First-principles data

Task: estimate the RPBE//rev-vdW-DF2 result for the reaction MoNF4* → MoNF3* + F* on Mo/N-terminated β-Mo2N(001) (remark: this method puts whole depositions too far uphill).
Answer: ΔrE for separately adsorbed species -0.49 eV

Task: estimate the optB88-vdW//rev-vdW-DF2 result for CH3C(CH)(O)C(CH)CH2* on Ru(10-11) (remark: the same calculation in rev-vdW-DF2 missed its lab check).
Answer: energy of formation from CH4(g), H2O(g) and H2(g) 4.88 eV

Task: estimate the B2GP-PLYP-D3(BJ)//ωB97X-D3(BJ) result for gaseous RuMe3 (name: trimethylruthenium) (remark: not checked against measurements).
Answer: VIE 7.48 eV, AIE 7.32 eV, vertical electron affinity (VEA) 0.83 eV, adiabatic electron affinity 0.90 eV and anion VDE 0.89 eV

Q: What does RPBE//rev-vdW-DF2 give for cyclo[CH(SiH)CHCHCHCH](ads) → Cp(ads) + SiH(ads) on the Si-terminated (111) surface of C54-TiSi2 (remark: not checked against measurements; the surface itself rearranges)?
A: The ΔrE for separately adsorbed species is 0.07 eV.

Q: What does GGA-PBEsol give for TiO2 in the rutile structure with Ti partially replaced by Al and Sb (2 and 2, respectively, in 8 formula units) (lowest arrangement found, stress-free, space group Cmmm) (remark: not checked against measurements)?
A: The theoretical bandgap is 1.6 eV.

Task: estimate the LAK result for ZrPd2 (I4/mmm) (r2SCAN structure) (remark: the lattice has imaginary phonons at 295 K in one or more functionals).
Answer: specific Sharvin conductance, (001) plane 0.425 ×10¹⁵ S/m², specific Sharvin conductance, (100) plane 0.621 ×10¹⁵ S/m², specific Sharvin conductance, (110) plane 0.617 ×10¹⁵ S/m², specific Sharvin conductance, (101) plane 0.592 ×10¹⁵ S/m² and specific Sharvin conductance, (111) plane 0.604 ×10¹⁵ S/m²

Task: estimate the r2SCAN+rVV10 on rescaled rev-vdW-DF2 geometries result for Sn in place of one Mo atom 0.7 Å below the Mo(111) surface (remark: the same calculation in rev-vdW-DF2 missed its lab check on pure metals).
Answer: energy to substitute tin for molybdenum, with solid α-tin and solid molybdenum as reservoirs -0.68 eV and segregation energy relative to the equivalent site 5.2 Å below the surface (negative if this site is favored) -1.69 eV

Q: What does RPBE//rev-vdW-DF2 give for an adlayer of atomic W on Si-terminated tetragonal WSi2(112) (1.24 nm² cell) (remark: not checked against measurements; the surface itself rearranges; at best metastable in rev-vdW-DF2; lies above a mixture of thinner and denser layers in rev-vdW-DF2)?
A: The average formation energy per adsorbed species at 6.4 per square nanometre, referred to solid tungsten is 1.03 eV.

Q: What does HSE give for an In_i center in InP (indium phosphide) (charge +2, spin 1/2, about Td symmetry, nucleus: In with 4 P at 2.62 Å and 6 In at 3.14 Å, part of the defect and with the most spin)?
A: The atomic spin population (Voronoi partitioning) is 0.237 electrons, the s-orbital spin population in the atom's PAW sphere is 0.237 electrons, the site-projected net spin of p character (PAW sphere) is -0.003 electrons and the d-orbital spin population in the atom's PAW sphere is -0.003 electrons.

Q: What does PBEsol on HSE06 geometries give for the V_N–V_Ga center in GaN (gallium nitride) (charge +3, spin 3/2, about Cs symmetry, nucleus: Ga with 4 N at 1.93 to 1.94 Å, 1.94 Å from the atom with the most spin, mean of 2 alike, the lower in isotropic coupling's size of 2 such) (remark: a state with opposed spins is lower; the ground state is unsure)?
A: The atomic spin population (Voronoi partitioning) is 0.002 electrons.

Task: estimate the rev-vdW-DF2 result for SiMe2(NMe2)2 adsorbed on bare W(110) (coverage 0.88 per nm², intact) (remark: the same calculation in r2SCAN+rVV10 missed its lab check; at best metastable, as a reacted form is lower in r2SCAN+rVV10).
Answer: adsorption energy, defined as E(adsorbate/surface) − E(surface) − E(free adsorbate) -1.63 eV

Q: What does rev-vdW-DF2 give for the elementary step CH3CCHCCH2* → CH2CCHCCH2* + H* at the Al/Sc-terminated (111) surface of Al3Sc (remark: this method missed its lab check)?
A: The barrier height from the adsorbed reactant to the transition state is 0.86 eV.

Task: estimate the ωB97X-D3(BJ) result for ScCl3 + CH3CH(CH3)OH → Sc(CH3CH(CH3)O)Cl2 + HCl (protonolysis, gas phase).
Answer: length of the newly formed Sc–O bond in the first product 1.82 Å, Mayer bond order (MBO) of the newly formed Sc–O bond in the first product 1.05, Sc Hirshfeld charge (first product) 0.72 e, H-Cl distance (new bond, second product) 1.28 Å and Mayer bond order of the new H-Cl bond in the second product 0.99

Task: estimate the scalar-relativistic r2SCAN result for an isolated system of one neutral helium atom and one neutral mercury atom (lowest electronic state found, spin-unrestricted).
Answer: Nα − Nβ at R = 0.1 Å 2, Nα − Nβ at R = 0.125 Å 2, Nα − Nβ at R = 0.15 Å 2, Nα − Nβ at R = 0.2 Å 2, Nα − Nβ at R = 0.25 Å 2 and Nα − Nβ at R = 0.3 Å 2

Task: estimate the HSE result for near-interfacial V_O defect with one N atom added, a-Al2O3 on a-InGaZnO4 (1.5 Å into the amorphous InGaZnO4 from interface 1) (remark: one site in one model; the glass itself may hold the carrier; a nearby site is lower; a lower state of another sort isn't counted; this method missed its lab check).
Answer: E(+3/+2) − EV, with EV of amorphous InGaZnO4 1.65 eV

Q: What does PBE0-D3(BJ)//ωB97X-D3(BJ) give for gaseous Cr(PF3)2⁻ (sextet, anion of: bis(trifluorophosphine)chromium) (remark: the quartet is spin-contaminated, so the true gap may differ much)?
A: The Eel(quartet) − Eel(sextet) is 0.60 eV.

Task: estimate the ωB97M-V//ωB97X-D3(BJ) result for a gas-phase ligand-exchange intermediate (reactants Ga(CH3)3 + AlI3, products Ga(CH3)2I + Al(CH3)I2) (singlet, with both the old and the new bonds) (remark: not checked against measurements).
Answer: 298 K enthalpy referenced to the isolated reactants -89.4 kJ mol⁻¹

Task: estimate the HSE06 on r2SCAN geometries result for an O atom (neighbours Ga at 1.81 Å (which has 4 O), Zn at 1.95 Å (5 O), In at 2.16 Å (5 O); 3.08 Å from the defect) at an O vacancy holding one H (charge +1; as H on metal; the missing O was bonded to 2 In, 1 Ga and 1 Zn; nearest metals Ga at 1.8 Å, In at 2.2 Å, In at 2.6 Å, Zn at 3.6 Å and Zn at 3.7 Å) in low-density a-InGaZnO4 (ρ = 5.53 g/cm³) (remark: such values missed their lab check; a learned potential made the glass; includes a lasting rearrangement of the glass).
Answer: oxygen-17 quadrupolar coupling C_Q 5.35 MHz and quadrupole asymmetry parameter η 0.78

Q: What does r2SCAN+rVV10 give for Zr substituting for Al at the 180° domain wall on (11-20) in wurtzite AlN (the armchair inversion boundary, charge +1, one defect per 107 Å² of wall, wall moving held flat) (remark: not checked against measurements)?
A: The pristine-wall migration barrier for the same area of wall is 2.042 eV.

Q: What does HSE06 ΔSCF give for a C atom (bonded to 1 H at 1.08 Å and 3 Si at 1.86 to 1.87 Å; bonded to the added H; 3.9 Å into the 4H-SiC from the interface at the Si face (0001) of 4H-SiC) at a Si vacancy with added 4 H (charge 0; 3.2 Å into the 4H-SiC from the interface at the Si face (0001) of 4H-SiC) in a stack of SiO2/4H-SiC stack with (0001) and (000-1) interfaces (remark: atoms' shifts narrowly missed their lab check; one small model of the interface)?
A: The change in the same atom's C 1s binding energy on introducing the defect is 0.03 eV.

Task: estimate the r²SCAN result for the 14 O atoms (those within 4 Å of the defect) at interstitial H (charge -1; as H on metal; nearest metals Ga at 1.5 Å, Ga at 2.9 Å, Ga at 2.9 Å, Ga at 3.0 Å and Ga at 3.3 Å) in a-Ga2O3 (remark: not checked against measurements; a learned potential made the glass; usually not the lowest form at this charge; without the cell's charged background, about 0.2 eV higher per unit of positive charge).
Answer: mean initial-state ΔEB(O 1s) relative to the same atoms with no defect -0.21 eV

Q: What does rev-vdW-DF2//r2SCAN+rVV10 give for the reaction AsH3(g) → AsH2* + H* (dissociative adsorption) at the two atoms of one dimer (bare Si and bare Si) on clean Si(001)-2×1 with one As atom at the nearest top-layer site of the same type, not bonded to the site (2.36 nm² cell) (remark: r2SCAN+rVV10 missed its lab check on barriers; a lower path may exist; the adsorbed state is at another site)?
A: The activation barrier relative to the adsorbed state is 0.61 eV.

Task: estimate the r2SCAN-D4//ωB97X-D3(BJ) result for the gas-phase EI fragmentation pathway VO2Cl + e⁻ → VO2 + Cl⁺ + 2e⁻ (remark: not checked against measurements).
Answer: Eth (thermochemical, 0 K) 17.50 eV

Q: What does r2SCAN+rVV10 give for the band of the torsion of OH bonded to Si (mixed with the bend of OH bonded to Hf; 2 modes per cell) at the reacting site after the step Hf-O-H* + SiCl4 → Hf-O-SiCl3* + HCl (earlier: HfCl4 binds at O-H and loses Cl as HCl, then H2O replaces the grafted group's Cl with OH, releasing HCl (three times)) on (101)-oriented alpha-cristobalite SiO2 with 4.9 Q3 Si-OH surface sites per nm² (1.6 nm² cell) (remark: the product may have lower forms)?
A: The participation of the named motion in the band is 61 %.

Task: estimate the r2SCAN+rVV10 result for the reaction Mo(CO)6 → Mo(CO)5* + CO at a full inhibitor layer of butanoic acid (bound by nPrCOOH + OH* → C4H7O2* + H2O; 4.5 per nm²), less one molecule per cell, on amorphous Al2O3 surface bearing 7.2 OH groups per nm² (1.11 nm² cell) (remark: an unconfirmed saddle; one patch of a glass that a learned potential made; the reference layer relaxed to a lower form; the slab has a lower form).
Answer: transition-state Bader charge of the reacting O atom -1.50 e, transition-state Bader charge of the reacting Mo atom 1.44 e and transition-state Bader charge of the reacting C atom 1.02 e

Task: estimate the PBEsol on r2SCAN geometries result for amorphous Ta39Al14N47 with one Ta atom replaced by Cu (mean over sites) (remark: not checked against measurements; a learned potential made the glass; some hops differ from the host atom's; sites were chosen for an easy hop of the host's atom).
Answer: energy gained on bringing a Ta vacancy from far away to a neighbouring site -0.59 eV and Ea(vacancy hop) − Ea(Ta self-hop), from barrier difference minus vacancy binding -0.59 eV

Q: What does DD-r2SCAN give for a Pd_Si center in zinc-blende Si0.5Ge0.5 (F-43m) (an ordered alloy, net spin 1 μB at charge -1 and 0 μB at charge -2) (remark: the spin is unsure; such barriers missed their lab check, and real ones can be far lower)?
A: The ΔEb for electron capture, q = -1 (classical, from potential energy curves along the configuration coordinate) is 0.01 eV, the Marcus electron-capture barrier, q = -1 is 0.01 eV and the Marcus barrier for valence-band hole capture by the -2 charge state is 1.65 eV.

Task: estimate the r2SCAN+rVV10 result for perovskite-structured SrTiO3 ((110) film at -2% biaxial strain, space group Imm2) (remark: not checked against measurements).
Answer: theoretical bandgap 2.4 eV

Task: estimate the r2SCAN+rVV10 + harmonic transition-state theory on rescaled r2SCAN geometries and vibrations result for F hopping between interstitial positions in Pd2Si (palladium silicide) (P-62m) (in the fastest direction, along [001], under 1 bar of F2, as if the solution stayed dilute and no compound formed) (remark: not checked against measurements; beyond the dilute limit, so only a formal value).
Answer: log10 permeability in atoms/(m·s) at 100 °C 16.5, log10 permeability in atoms/(m·s) at 400 °C 17.3 and log10 permeability in atoms/(m·s) at 800 °C 17.7

Task: estimate the harmonic transition-state theory on rev-vdW-DF2 result for the reaction CH3CH* → CH2CH* + H* on Si-terminated ZrSi2(021) (axes c < a < b) (remark: this method missed its lab check on barriers).
Answer: log10(k1/s⁻¹), forward step, T = 200 °C 8.6, log10(k1/s⁻¹), forward step, T = 300 °C 9.3, log10(k1/s⁻¹), forward step, T = 400 °C 9.7 and log10 kb (s⁻¹ per site, unit coverages) at 300 °C 5.5

Q: What does B2GP-PLYP-D3(BJ)//ωB97X-D3(BJ) give for gaseous RhF2(NH2) (name: amidodifluororhodium) (remark: not checked against measurements; a ground state's spin is unsure)?
A: The VIE is 10.22 eV, the AIE is 9.88 eV, the vertical electron affinity (VEA) is 2.23 eV and the adiabatic electron affinity is 2.69 eV.

Q: What does ωB97X-D3(BJ) give for gaseous BMe3(NH3)⁺ (doublet, cation of: amminetrimethylboron)?
A: The Hirshfeld spin pop. per CH3 ligand (max) is 0.67 and the Hirshfeld ρ_spin(NH3) is 0.03.